Calculated properties

With DFT (r2SCAN), we obtain for SrPd2In3 (Cmcm) an atomic volume of 22.9 Å³/atom.